transition-state theory on r²SCAN+rVV10 gives the reaction C4H11Si* → C4H9* + H2Si* at a full inhibitor layer of butylsilane (bound by SiH3(nBu) → SiC4H11* + ½ H2; 4.7 per nm²) on clean tungsten (110) surface (lateral cell area: 1.48 nm²) (remark: this method missed its lab check on layers' densities and losses; a higher saddle may lie on the way; the product can fall back, so it assumes a further step that takes 1 s; the products may lie far above their lowest places; with estimated vibrations) a log10(net TOF / s⁻¹) at 150 °C, without competing reactions of -20.2, a log10(net TOF / s⁻¹) at 250 °C, without competing reactions of -16.4, a log10(net TOF / s⁻¹) at 350 °C, without competing reactions of -13.8 and a log10(net TOF / s⁻¹) at 450 °C, without competing reactions of -11.9.
optB88-vdW//r²SCAN+rVV10 gives MoO2Cl2 adsorbed on a full inhibitor layer of acetylacetone (enol) (bound by Hacac + OH* → C5H7O2* + H2O; 3.1 per nm²), less one molecule per cell, on a-Ta2O5 slab with 4.7 surface OH per nm² (lateral cell area: 1.27 nm²) (remark: not checked against measurements; one patch of a glass that a learned potential made; the slab has a lower form) an adsorption energy of the intact molecule, negative when bound of -1.56 eV.